First-principles data

(010) TiSiO<sub>4</sub> surface (Cmmm), 12.7-Å-thick slab | PBE | surface formation energy 0.83 J m⁻²
MoAl5 (P6322), (10-10) surface, 4.2 Å film | LDA (remark: doubtful: it includes the strain energy of another functional's geometry) | surface formation energy 2.11 J m⁻²
(100) ordered Ta<sub>0.5</sub>Nb<sub>0.5</sub>P surface (Imm2), 9.9-Å-thick slab | LDA (remark: doubtful: it includes the strain energy of another functional's geometry) | surface formation energy 3.13 J m⁻²
LaTaO4 (P2/c), (010) surface, 11.3 Å film | r2SCAN | surface formation energy 0.70 J m⁻²